First-principles data

formula  symmetry  system  theory  WF [eV]
PtAg2(10-11) slab  No. 164  6.9 Å film  r²SCAN+SOC  4.6
BaPd2Au  R-3m  (11-20) surface, 11.6 Å film  v2-sregTM  3.6